First-principles data

At the DFT-r2SCAN level, Pb2CuO2ClBr in I4mm shows a V/N of 19.4 Å³ per atom.
According to r2SCAN+rVV10, SnAs4Se7 in P-3m1 (uniaxial [11-20] strain of -1.2%) has a unit-cell edge length a of 3.836 Å, a c-axis length of 22.27 Å, a calculated density of 5.726 g/cm^3, a mean nearest-neighbour (NN) spacing of 2.691 Å, a minimum distance from As to its nearest neighbors of 2.609 Å and a first-shell As bond distance (max.) of 2.831 Å.
According to BEEF-vdW, TiCo in Pm-3m has an electronic DOS in a window of about ±0.2 eV centered on the Fermi energy of 0.939 states/eV per atom, a ⟨v_F⟩ of 3.369 10⁵ m/s, a spin polarization near the Fermi level of 47.19 % and a largest atomic spin magnetic moment of 0.984 Bohr magnetons.
At the AM05 level, LaP2 in Fm-3m shows a calculated band gap E_g of 0.00 eV.
At the PET-OMat-S (machine-learned potential) level, Co2Cu4Al in C2/m shows an incompressibility of 146 GPa.
According to DFT-PBEsol, ordered Cs2.5Li0.5Sb0.5As0.5 in R3m has a ΔH_f of -0.40 eV/atom.
At the MACE-MPA-0 (machine-learned potential) level, Mn3Au4In in I4/mmm (remark: not the ground state) shows a lowest q = 0 optical phonon frequency ν_opt (minus sign if imaginary) of 44.46 cm⁻¹.
According to DFT (LDA), Fe2PtPdNi4 in P4/mmm has a net magnetization of 1.14 μB per atom.
At the DFT-r2SCAN level, CaTiIrGa in F-43m shows an electron effective mass of 0.96 m₀.
According to GW (G₀W₀@r2SCAN), Ge2H12B2N2 in P21/c has a calculated lowest direct bandgap of 6.584 eV.
At the DFT-r2SCAN level, Ta2MoO8 in Cmm2 (+2.25% shear, axes [010] and [001]) (remark: doubtful: the cells may differ in a second way, such as a distortion that only some of them made, so their differences needn't come from the stated change) shows an electron effective mass of 2.25 m₀.
At the rev-vdW-DF2 level, Sn2GeS6 in P-3m1 shows a lowest q = 0 optical phonon frequency ν_opt (minus sign if imaginary) of 20.40 cm⁻¹.
According to SCAN, LaIr2Sn2 in I4/mmm has an electronic DOS in a window of about ±0.2 eV centered on the Fermi energy of 0.352 states/eV per atom.
According to GFN1-xTB (tight binding), TiW4Se10 in P-3m1 has an electronic DOS in a window of about ±0.4 eV centered on the Fermi energy of 0.569 states/eV per atom.
According to SevenNet-0+D3(BJ) (machine-learned potential), zinc indium selenide in R3m ((0001)-plane biaxial strain: +3%) has an energy relative to the unstrained structure of 10.82 meV/atom and a mean in-plane stress σ_∥ (positive = tensile) of 2.148 GPa.
At the DFT-HSE06 level, Zn2Sb2O7 in C2/m (uniaxial [001] strain of -1.2%) shows a first-shell Sb bond distance (max.) of 2.016 Å and a mean lateral strain ε_lat of 0.397 %.